Task: estimate the DFT-PBEsol result for MgHf3N (Cmcm).
Answer: lowest optical phonon at the zone centre (negative if imaginary) 77.73 cm⁻¹

Task: estimate the HSEsol+SOC result for the BaSiF₆ (11-20) surface (R-3m) (film 3.6 angstroms in thickness).
Answer: calculated smallest direct gap 8.564 eV

Task: estimate the DFT-PBEsol result for neutral V_Cu in Zr₂CuS₄ (I4₁/amd) (supercell of 28 atoms).
Answer: density of states within about 0.4 eV of the Fermi level 0.345 states/eV per atom

Task: estimate the optB88-vdW result for Ga substituting for B in YNi3AuB (P-31m) (1 in 6).
Answer: density of states within about 0.4 eV of the Fermi level 0.481 states/eV per atom